Simulation summary

## MgZn3SeTe3 (space group Cm), neutral Mg antisite on the Zn site (next to 1 Se and 3 Te), 32-atom cell, from the pure elements
r2SCAN meta-GGA results
defect formation energy: -1.00 eV

## ScCo2NiC (space group P4/mmm), neutral Co antisite on the Sc site, 30-atom cell, from the pure elements
SOGGA results
remark: doubtful: it includes the strain energy of another functional's geometry
defect formation energy: 3.01 eV

## Sr2Bi2O2Te3 (space group C2/m), neutral Bi antisite on the Sr site, 27-atom cell, from the pure elements
r2SCAN meta-GGA results
defect formation energy: 5.15 eV

## CsCaN3O6 (space group R3), neutral interstitial Cs, 44-atom cell, from the pure elements
r2SCAN meta-GGA results
defect formation energy: 1.73 eV

## Ba2ScPd4Sb3 (space group P-4m2), neutral Sb vacancy (4-fold site), 30-atom cell, from the pure elements
MACE-MPA-0 (machine-learned potential) results
defect formation energy: 3.39 eV

## Rb2CuTaS4 (space group Fddd), neutral vacant Rb site, 32-atom cell, from the pure elements
r2SCAN meta-GGA results
defect formation energy: 3.69 eV

## Nb3MoN4 (space group P-6m2), neutral vacant N site (next to 6 Nb), 32-atom cell, from the pure elements
r2SCAN meta-GGA results
defect formation energy: 3.30 eV

## CaRh6As4 (space group P-6m2), neutral H interstitial, 33-atom cell, from the pure elements
rev-vdW-DF2 results
remark: doubtful: it includes the strain energy of another functional's geometry
defect formation energy: 0.71 eV

## In4NP3 (space group Amm2), neutral vacant N site, 32-atom cell, from the pure elements
r2SCAN meta-GGA results
defect formation energy: 0.78 eV

## Sn2Ge5Si5 (space group P-4m2), neutral Cu interstitial, 48-atom cell, from the pure elements
SevenNet-0 (machine-learned potential) results
defect formation energy: 0.52 eV

## Au5Ag (space group Amm2), neutral H interstitial, 36-atom cell, Ag-rich
DFT-LDA results
remark: doubtful: it includes the strain energy of another functional's geometry
defect formation energy: 0.12 eV

## LaNiRuGe2 (space group I-4m2), neutral Ni-on-Ru antisite, 25-atom cell, from the pure elements
r²SCAN+rVV10 results
defect formation energy: -0.01 eV

## CrPt6Sb (space group P4/mmm), neutral vacant Cr site, 32-atom cell, from the pure elements
HSE06 hybrid DFT results
remark: doubtful: it includes the strain energy of another functional's geometry
defect formation energy: 2.12 eV

## RuAgO4 (space group C2/c), neutral He interstitial, 24-atom cell, from the pure elements
r2SCAN meta-GGA results
remark: doubtful: it includes the strain energy of another functional's geometry
defect formation energy: 0.93 eV

## Ru2BiO6 (space group P-31m), neutral vacant O site, 27-atom cell, from the pure elements
optPBE-vdW results
remark: doubtful: it includes the strain energy of another functional's geometry
defect formation energy: 2.94 eV

## HfS2 (space group Fd-3m), neutral S vacancy, 24-atom cell, S-rich
SevenNet-l3i5 (machine-learned potential) results
defect formation energy: 2.79 eV

## SrAg2GaSn (space group Imm2), neutral interstitial Ga, 25-atom cell, from the pure elements
SevenNet-0 (machine-learned potential) results
defect formation energy: 0.99 eV

## Y2NiAl8 (space group P4/mmm), neutral Al-on-Y antisite, 33-atom cell, from the pure elements
r2SCAN meta-GGA results
defect formation energy: 2.80 eV

## Ge5Si2C (space group Cm), neutral Li interstitial, 32-atom cell, from the pure elements
r²SCAN+rVV10 results
remark: doubtful: it includes the strain energy of another functional's geometry
defect formation energy: 0.05 eV

## PdAgCu4Sn2 (space group Pm), neutral Pd-on-Ag antisite, 32-atom cell, from the pure elements
SG4 results
remark: doubtful: it includes the strain energy of another functional's geometry
defect formation energy: -0.81 eV

## In4PAsSb2 (space group P-4m2), neutral As antisite on the P site, 32-atom cell, from the pure elements
MS0 results
remark: doubtful: it includes the strain energy of another functional's geometry
defect formation energy: -0.18 eV

## Nb2SSeTe2 (space group P3m1), neutral Se antisite on the Te site (site 1 of 2), 24-atom cell, from the pure elements
rev-vdW-DF2 results
remark: doubtful: the cells may differ in a second way, such as a distortion that only some of them made, so their differences needn't come from the stated change
defect formation energy: -0.74 eV

## LaTiAlGe2 (space group I-4m2), neutral Ti-on-Al antisite, 25-atom cell, from the pure elements
DFT (PBEsol) results
defect formation energy: -0.28 eV

## Li2CaAg2As2 (space group R-3m), neutral As-on-Ag antisite, 28-atom cell, from the pure elements
SevenNet-l3i5 (machine-learned potential) results
defect formation energy: 0.85 eV

## V2Ti2MoC5 (space group R3m), neutral Ti antisite on the vanadium site (site 2 of 2), 40-atom cell, from the pure elements
r2SCAN meta-GGA results
defect formation energy: -1.00 eV

## Pd3Ge (space group I4/mcm), neutral vacant Ge site, 32-atom cell, Ge-rich
PET-OMat-S (machine-learned potential) results
defect formation energy: 2.38 eV

## HfZrCN (space group I-4m2), neutral Hf vacancy (next to 4 C and 2 N), 32-atom cell, from the pure elements
r²SCAN+SOC results
remark: doubtful: it includes the strain energy of another functional's geometry
defect formation energy: 6.18 eV

## La2Pd4Sb3As (space group P-4m2), neutral Pd-on-Sb antisite (5-fold site), 30-atom cell, from the pure elements
r²SCAN+SOC results
remark: doubtful: it includes the strain energy of another functional's geometry
defect formation energy: 2.28 eV

## WPt2Ni2 (space group C2/m), neutral H interstitial, 30-atom cell, from the pure elements
AM05 results
remark: doubtful: it includes the strain energy of another functional's geometry
defect formation energy: 0.08 eV

## Ta2W3Mo3 (space group Pmm2), neutral W antisite on the Ta site (next to 4 Mo, 4 Ta and 6 W), 32-atom cell, from the pure elements
HSE06 hybrid DFT results
remark: doubtful: it includes the strain energy of another functional's geometry
defect formation energy: 0.33 eV

## Zr3TiMoC5 (space group Cm), neutral B interstitial, 30-atom cell, from the pure elements
r2SCAN meta-GGA results
remark: doubtful: it includes the strain energy of another functional's geometry
defect formation energy: 1.50 eV

## LiBa3Ru2O9 (space group P-3m1), neutral vacant Ba site (site 2 of 2), 30-atom cell, from the pure elements
DFT (PBEsol) results
defect formation energy: 7.20 eV